NbZn₂Al (space group P4/mmm), ion: Zn, by: vacancy, directions: 1 by a learned potential (on structures that it relaxed and DFT didn't) -> Em(V_Zn) along the lowest-barrier path (MLIP) 1.06 eV